DFT results

Q: What does CCSD(T)//ωB97X-D3(BJ) give for gaseous TaI5 (name: tantalum pentaiodide) (remark: not checked against measurements; includes a large, rough spin-orbit shift)?
A: The vertical ionization potential is 8.56 eV.

Task: estimate the ωB97M-V//ωB97X-D3(BJ) result for gaseous TaCl4(NEt2) (name: tetrachloro(diethylamido)tantalum) (remark: not checked against measurements).
Answer: vertical ionization potential 9.60 eV, electron affinity (vertical) 1.81 eV, electron affinity E(optimized neutral) − E(optimized anion) 2.12 eV and VDE (anion) 2.52 eV

Task: estimate the B2GP-PLYP-D3(BJ)//ωB97X-D3(BJ) result for gaseous Ni(vtms)(CO)2 (name: dicarbonyl(vinyltrimethylsilane)nickel) (remark: not checked against measurements; the double hybrid and the other functionals disagree).
Answer: vertical ionization potential 9.29 eV and AIE 8.91 eV

Task: estimate the B2GP-PLYP-D3(BJ)//ωB97X-D3(BJ) result for gaseous Ta(NtBu)Br (name: bromo(tert-butylimido)tantalum) (remark: not checked against measurements; a ground state's spin is unsure).
Answer: vertical ionization potential 6.93 eV, AIE 6.69 eV, electron affinity (vertical) 1.35 eV and electron affinity E(optimized neutral) − E(optimized anion) 1.74 eV

Task: estimate the CCSD(T)//ωB97X-D3(BJ) result for gaseous GeH3(OiPr) (name: isopropoxygermane) (remark: not checked against measurements).
Answer: vertical ionization potential 9.94 eV and AIE 9.40 eV

Task: estimate the r2SCAN-D4//ωB97X-D3(BJ) result for gaseous AlCl2(AsH3) (name: (arsine)dichloroaluminium) (remark: not checked against measurements).
Answer: vertical ionization potential 7.55 eV, AIE 6.45 eV, electron affinity (vertical) 1.01 eV, adiabatic electron affinity (anion is a weakly bound complex of fragments) 1.76 eV and anion VDE (anion is a weakly bound complex of fragments) 2.63 eV

Q: What does PBE0-D3(BJ)//ωB97X-D3(BJ) give for gaseous TaBr4 (name: tantalum tetrabromide) (remark: not checked against measurements)?
A: The vertical ionization potential is 7.18 eV, the AIE is 6.88 eV, the electron affinity (vertical) is 1.83 eV, the electron affinity E(optimized neutral) − E(optimized anion) is 2.06 eV and the VDE (anion) is 2.39 eV.

Q: What does ωB97M-V//ωB97X-D3(BJ) give for gaseous AsH(OMe) (name: hydrido(methoxo)arsenic) (remark: not checked against measurements)?
A: The vertical ionization potential is 8.12 eV, the AIE is 7.91 eV, the electron affinity (vertical) is 0.74 eV, the electron affinity E(optimized neutral) − E(optimized anion) is 1.01 eV and the VDE (anion) is 1.20 eV.

Q: What does ωB97M-V//ωB97X-D3(BJ) give for gaseous Ga(OH2) (name: aquagallium) (remark: not checked against measurements)?
A: The vertical ionization potential is 5.14 eV, the AIE is 5.06 eV, the adiabatic electron affinity (anion is a weakly bound complex of fragments) is 0.36 eV and the anion VDE (anion is a weakly bound complex of fragments) is 0.53 eV.

Task: estimate the B2GP-PLYP-D3(BJ)//ωB97X-D3(BJ) result for gaseous MoCpH2 (name: (cyclopentadienyl)dihydridomolybdenum) (remark: not checked against measurements).
Answer: vertical ionization potential 7.73 eV, adiabatic ionisation potential (AIP) for forming the rearranged cation 6.56 eV, electron affinity (vertical) 0.75 eV, electron affinity E(optimized neutral) − E(optimized anion) 1.04 eV and VDE (anion) 1.22 eV

Q: What does ωB97M-V//ωB97X-D3(BJ) give for gaseous SnH(NH2) (name: amidohydridotin) (remark: not checked against measurements)?
A: The vertical ionization potential is 8.79 eV, the AIE is 8.49 eV, the electron affinity (vertical) is 0.27 eV, the electron affinity E(optimized neutral) − E(optimized anion) is 0.49 eV and the VDE (anion) is 0.67 eV.

Task: estimate the PBE0-D3(BJ)//ωB97X-D3(BJ) result for gaseous CdS (name: cadmium monosulfide) (remark: not checked against measurements).
Answer: vertical ionization potential 8.17 eV, AIE 8.10 eV, electron affinity (vertical) 2.33 eV, electron affinity E(optimized neutral) − E(optimized anion) 2.39 eV and VDE (anion) 2.42 eV

Q: What does CCSD(T)//ωB97X-D3(BJ) give for gaseous Bi(vinyl)2 (name: divinylbismuth) (remark: not checked against measurements)?
A: The vertical ionization potential is 6.99 eV, the AIE is 7.01 eV, the electron affinity (vertical) is 1.13 eV, the electron affinity E(optimized neutral) − E(optimized anion) is 1.28 eV and the VDE (anion) is 1.24 eV.

Q: What does CCSD(T)//ωB97X-D3(BJ) give for gaseous SiCl(OEt) (name: chloro(ethoxo)silicon) (remark: not checked against measurements)?
A: The vertical ionization potential is 9.70 eV, the AIE is 9.03 eV, the electron affinity E(optimized neutral) − E(optimized anion) is 0.41 eV and the VDE (anion) is 0.88 eV.

Task: estimate the r2SCAN-D4//ωB97X-D3(BJ) result for gaseous CuCp(OH2) (name: aqua(cyclopentadienyl)copper) (remark: not checked against measurements).
Answer: vertical ionization potential 6.75 eV, adiabatic ionisation potential (AIP) for forming the rearranged cation 6.57 eV, electron affinity (vertical) 0.35 eV, adiabatic electron affinity (anion is a weakly bound complex of fragments) 0.40 eV and anion VDE (anion is a weakly bound complex of fragments) 1.89 eV

Task: estimate the PBE0-D3(BJ)//ωB97X-D3(BJ) result for gaseous TeO2F2 (name: difluorodioxotellurium) (remark: not checked against measurements).
Answer: vertical ionization potential 12.50 eV, AIE 12.02 eV, electron affinity (vertical) 2.11 eV and VDE (anion) 4.99 eV